First-principles data

Within HSE, Cr in an interstitial position in rhombohedral barium titanium oxide (R3m) (Δμ$_{i}$ = 0 for all elements, relative to the elemental phases) (remark: a lower state may be missing; an unsure finite-size correction; a hybrid suits this metal reservoir poorly; not checked against measurements) is found to have a formation energy at the VBM for charge state +6 of -6.61 eV.